First-principles data

crystal  space group  system  theory  remark  result
Ti4C2SbTe  P-6m2  -  rVV10  -  average DOS within approximately ±0.2 eV of the Fermi level 0.595 states/eV per atom
Cd4SnTe5  I4/mmm  -  DFT-HSE06  -  calculated bandgap 0.00 eV
Rb2CuAuC4  Pmmm  -  DFT-r2SCAN  -  volume per atom 25.8 Å³ per atom
ScGeSe3  R-3  -  r²SCAN+D3(BJ)  -  volume per atom 24.8 Å³ per atom
B2ClBr5  Pm  at 2 GPa  PET-MAD-S 1.6+D3(BJ) (machine-learned potential)  -  lowest zone-center optical phonon frequency (negative if imaginary) 38.73 1/cm
Ca2ZnSSe2  Cmc2_1  -  MACE-MPA-0 (machine-learned potential)  without LO-TO splitting  top zone-centre optical mode 296 1/cm
NaNCO  R3m  at 10 GPa  r²SCAN+rVV10  -  calculated lowest direct band-gap energy E_dir 5.372 eV
Hf3Pt2  P-3m1  -  DFT (LDA)  -  average DOS within approximately ±0.2 eV of the Fermi level 0.920 states/eV per atom
ReNbB2  Amm2  -  PET-OMat-S (machine-learned potential)  -  K0 278 GPa
τ-MnAl  P4/mmm  -2.4% biaxial strain in the (110) plane  DFT-r2SCAN  without LO-TO splitting  top zone-centre optical mode 346 1/cm
ZnSn2  C2/m  -  DFT (LDA)  -  lowest zone-center optical phonon frequency (negative if imaginary) 14.55 1/cm
MgHgS2  R-3m  -  WC  -  calculated bandgap 1.46 eV